Computed values

We ran MS2 on V2CAs MAX phase and found that its volume is 12 Å³/atom.